Calculated properties

According to DFT (LDA), La_Sr in double perovskite CoMoO6Sr2 (I4/m) (1/6 substitution) (remark: not the ground state) has a density of states N(E) averaged over approximately EF ± 0.4 eV of 0.337 states/eV per atom, a spin polarization near the Fermi level of -72.34 %, a total magnetization of the cell of 8.018 μB and a maximum local spin moment of 2.447 μB.
At the GFN1-xTB (tight binding) level, a two-dimensional crystal of NbSe6Zr2 shows a density of states N(E) averaged over approximately EF ± 0.4 eV of 0.946 states/eV per atom.
According to OFR2, B_S in B1 scandium monosulphide (x_B = 12.5%) has a density of states N(E) averaged over approximately EF ± 0.4 eV of 0.387 states/eV per atom.
According to N12, Ru6TaMo5Ni4 (Fmm2) has a density of states N(E) averaged over approximately EF ± 0.4 eV of 0.896 states/eV per atom.
According to DFT (LDA), AgCl3Cs (I4/mmm) (remark: doubtful) has a density of states N(E) averaged over approximately EF ± 0.4 eV of 0.229 states/eV per atom.
At the vdW-DF-cx level, Sn_Ir (12-fold site) in Ir3Si (I4/mcm) (1/24 substitution) shows a density of states N(E) averaged over approximately EF ± 0.4 eV of 0.517 states/eV per atom.
At the DFT-PBEsol level, Zr_Nb in A15 niobium stannide (Pm-3n) (1/24 substitution) (remark: doubtful: the cells may differ in a second way, such as a distortion that only some of them made, so their differences needn't come from the stated change) shows a density of states N(E) averaged over approximately EF ± 0.4 eV of 1.164 states/eV per atom.
At the DFT-PBEsol level, AgCu3Mo2Pd10 (Amm2) (remark: doubtful: it relaxed to a cell whose proportions differ from the given one's by over 8%) shows a density of states N(E) averaged over approximately EF ± 0.4 eV of 0.766 states/eV per atom and an excess enthalpy over a mechanical mixture of I4/mmm MoPd5Ag2 and I4/mmm MoPd5Cu2 of 15.66 meV atom⁻¹.
At the DFT-r2SCAN level, Ag2Sr2Y (P4/mbm) shows a density of states N(E) averaged over approximately EF ± 0.4 eV of 0.836 states/eV per atom.
At the DFT-PBEsol level, C8MnMo11N8Ru4 (P3m1) shows a density of states N(E) averaged over approximately EF ± 0.4 eV of 0.545 states/eV per atom.
According to DFT-r2SCAN, Ag_Mn in MnNi3S4 (P-43m) (1/4 substitution) (remark: doubtful) has a density of states N(E) averaged over approximately EF ± 0.4 eV of 0.747 states/eV per atom, a spin polarization near the Fermi level of 25.57 %, a total magnetization of the cell of 0.838 μB and a maximum local spin moment of 1.963 μB.
At the optB86b-vdW level, Mn_Fe (site 2 of 5) in B8Co3Fe5 (Pmm2) (x_Mn = 20%) shows a density of states N(E) averaged over approximately EF ± 0.4 eV of 0.674 states/eV per atom, a spin polarization near the Fermi level of -22.06 %, a total magnetization of the cell of 5.133 μB and a maximum local spin moment of 1.613 μB.
At the DFT-HSE06 level, Mg3Y3Ir2Zn (P31m) shows a density of states N(E) averaged over approximately EF ± 0.4 eV of 0.537 states/eV per atom.
According to vdW-DF3-opt1, neutral W_Hf in HfNW (P3m1) (27-atom supercell) has a density of states N(E) averaged over approximately EF ± 0.4 eV of 0.414 states/eV per atom.
According to DFT-PBEsol, Ge2SiSr3Zn3 (R32) has a density of states N(E) averaged over approximately EF ± 0.4 eV of 0.371 states/eV per atom, a G_VRH of 37.56 GPa, an isotropic Young's modulus in the Voigt–Reuss–Hill (VRH) scheme of 91.02 GPa, a maximum zone-centre vibrational frequency of the computational cell of 308.0 cm^-1, an excess enthalpy over a mechanical mixture of P-6m2 SrZnSi and P-6m2 SrZnGe of -0.175 meV atom⁻¹ and a ν_VRH of 0.212.
At the r²SCAN+D3(BJ) level, neutral v_C (site 3 of 3) in C3Hf6N5Zr2 (Cm) (48-atom supercell) shows a density of states N(E) averaged over approximately EF ± 0.4 eV of 0.258 states/eV per atom.
At the DFT-HSE06 level, BaSrRh2Co2Sn4 (Imma) shows a density of states N(E) averaged over approximately EF ± 0.4 eV of 0.523 states/eV per atom and an excess enthalpy over a mechanical mixture of P4/nmm BaRhCoSn2 and P4/nmm SrRhCoSn2 of 2.842 meV atom⁻¹.
According to DFT-PBEsol, neutral Pd_Ag in Ag2NbPd9 (P4/mmm) (24-atom supercell) has a density of states N(E) averaged over approximately EF ± 0.4 eV of 0.894 states/eV per atom.
According to BEEF-vdW, Hf2N5NbZr2 (I4mm) has a density of states N(E) averaged over approximately EF ± 0.4 eV of 0.316 states/eV per atom.
At the DFT-r2SCAN level, In2La6N (Fm-3m) shows a density of states N(E) averaged over approximately EF ± 0.4 eV of 0.927 states/eV per atom.
At the DFT-r2SCAN level, neutral v_Ta (3-fold site) in C2GaTa3 (P63/mmc) (48-atom supercell) shows a density of states N(E) averaged over approximately EF ± 0.4 eV of 0.251 states/eV per atom.
According to rev-vdW-DF2, Hf2ZrTaSe8 (Pm) has a density of states N(E) averaged over approximately EF ± 0.4 eV of 0.307 states/eV per atom.
At the DFT-PBEsol level, P_C (site 1 of 2) in C6Ti5Zr (C2/m) (1/18 substitution) shows a density of states N(E) averaged over approximately EF ± 0.4 eV of 0.186 states/eV per atom.
At the DFT-r2SCAN level, Ir_Co (site 2 of 2) in Co4NiSi10 (I4/mmm) (x_Ir = 12.5%) shows a density of states N(E) averaged over approximately EF ± 0.4 eV of 0.254 states/eV per atom.
At the r²SCAN+SOC level, neutral v_Ga (9-fold site) in Ga2IrSr2 (C2/m) (30-atom supercell) shows a density of states N(E) averaged over approximately EF ± 0.4 eV of 0.636 states/eV per atom.
According to r²SCAN+rVV10+SOC, α-stannous oxide (P4/nmm) has a density of states N(E) averaged over approximately EF ± 0.4 eV of 0.042 states/eV per atom.
At the DFT-r2SCAN level, LaNi3Si2 (P63/mmc) shows a density of states N(E) averaged over approximately EF ± 0.4 eV of 0.602 states/eV per atom.
According to DFT-PBEsol, neutral v_Nb in Al3NbNi2 (P4/mmm) (24-atom supercell) has a density of states N(E) averaged over approximately EF ± 0.4 eV of 0.473 states/eV per atom.
According to r²SCAN+rVV10, AgNiS4 (P2/c) has a density of states N(E) averaged over approximately EF ± 0.4 eV of 0.559 states/eV per atom.
At the DFT-HSE06 level, Al_Co in AuCo2Te4 (I41/amd) (1/8 substitution) shows a density of states N(E) averaged over approximately EF ± 0.4 eV of 0.300 states/eV per atom.
At the r²SCAN+D3(BJ) level, As substituting for Se (site 2 of 5) in TaSn4Se10 (P-3m1) (1 in 30) shows a density of states N(E) averaged over approximately EF ± 0.4 eV of 0.248 states/eV per atom.
At the DFT-HSE06 level, neutral Y_Pd (13-fold site) in B2CaPd8Y (P-31m) (36-atom supercell) shows a density of states N(E) averaged over approximately EF ± 0.4 eV of 0.285 states/eV per atom.